First-principles data

[DFT (PBEsol)] trigonal Fe₃Al₂Si (P3̄m1): elastic tensor component C13 = 109.0 GPa, elastic tensor component C33 = 422.0 GPa, elastic tensor component C44 = 116.8 GPa, highest spin moment of any atom = 0.365 Bohr magnetons, Poisson's ratio (Voigt–Reuss–Hill average) = 0.249, polycrystalline longitudinal sound velocity = 7.858 km s⁻¹
[DFT (PBEsol)] AuCuAl2Te4 (I-42m): elastic tensor component C13 = 47.82 GPa, elastic tensor component C33 = 74.95 GPa, elastic tensor component C44 = 28.89 GPa, Poisson's ratio (Voigt–Reuss–Hill average) = 0.333, polycrystalline longitudinal sound velocity = 3.761 km s⁻¹, polycrystalline transverse sound velocity = 1.881 km s⁻¹
[DFT (PBEsol)] tetragonal TiTaWPt (P4mm): elastic tensor component C13 = 169.9 GPa, elastic tensor component C33 = 354.4 GPa, elastic tensor component C44 = 68.86 GPa, directionally averaged bare plasma frequency = 4.536 eV, ħω_p,ab = 4.681 eV, ωp ∥ c = 4.230 eV
[HSE06 hybrid DFT] TaIr (P4/mmm): elastic tensor component C13 = 210.7 GPa, elastic tensor component C33 = 536.4 GPa, elastic tensor component C44 = 145.5 GPa, Poisson's ratio (Voigt–Reuss–Hill average) = 0.326, polycrystalline longitudinal sound velocity = 4.849 km s⁻¹, polycrystalline transverse sound velocity = 2.462 km s⁻¹
[DFT (PBEsol)] tetragonal Sr₂PtAu (P4/mmm): elastic tensor component C13 = 37.66 GPa, elastic tensor component C33 = 79.33 GPa, elastic tensor component C44 = 24.96 GPa, directionally averaged bare plasma frequency = 5.017 eV, ħω_p,ab = 5.050 eV, ωp ∥ c = 4.950 eV
[DFT (PBEsol)] rhombohedral CaMgPt₂O₆ (R3): elastic tensor component C13 = 147.3 GPa, elastic tensor component C33 = 186.3 GPa, elastic tensor component C44 = 105.8 GPa, Poisson's ratio (Voigt–Reuss–Hill average) = 0.331, polycrystalline longitudinal sound velocity = 5.758 km s⁻¹, polycrystalline transverse sound velocity = 2.893 km s⁻¹
[r2SCAN meta-GGA] trigonal Sr₃As₂ (P3̄m1) (remark: doubtful: it relaxed to a cell whose proportions differ from the given one's by over 8%): elastic tensor component C13 = 30.45 GPa, elastic tensor component C33 = 21.24 GPa, elastic tensor component C44 = 30.10 GPa, Poisson's ratio (Voigt–Reuss–Hill average) = 0.293, polycrystalline longitudinal sound velocity = 3.141 km s⁻¹, polycrystalline transverse sound velocity = 1.700 km s⁻¹
[DFT (PBEsol)] hexagonal LaPdSn (P6̄m2): elastic tensor component C13 = 56.16 GPa, elastic tensor component C33 = 77.43 GPa, elastic tensor component C44 = 34.65 GPa, directionally averaged bare plasma frequency = 3.551 eV, ħω_p,ab = 2.925 eV, ωp ∥ c = 4.552 eV